DFT results

MgZr2Au3, (101) film, about 12 Å thick ({301} on the underlying tetragonal axes), with Ag for the outermost Au
functional: r²SCAN
electronic DOS in a window of about ±0.2 eV centered on the Fermi energy: 0.738 states/eV per atom

Ti4SnPN2 (P-6m2)
functional: PBEsol
electronic DOS in a window of about ±0.2 eV centered on the Fermi energy: 0.519 states/eV per atom

RuFeP4 (P2/m), (110) surface, 12.2 Å film
functional: r2SCAN+rVV10
specific surface energy: 1.91 J/m^2

cubic Laves phase YbCo2, Al(Co) center, 1 out of 16
functional: PBEsol
spin polarization around the Fermi energy: -54.28 %
largest atomic spin magnetic moment: 1.322 μB